Crystal; Space group; System; Theory; Remark; Result
AlO8RbSe2; P-3m1; pressurized to 8 GPa; RS-DDH; -; "calculated E_g (direct) 7.138 eV; optical transition energy (median) 15.52 eV"
CrMn2Ni; Fm-3m; -; PBEsol; doubtful; atomic volume 11.3 A^3/atom